{"formula": "GaP(100) covered by Ca", "xc": "r²SCAN with HSE06 band edges", "remark": "this method failed a lab check: a barrier's change between two contacts on one III–V crystal; this method failed a lab check: a barrier's change between two nitrides or other such compounds on Si or Ge", "n-type Schottky barrier [eV]": 0.70, "p-type Schottky barrier [eV]": 1.54}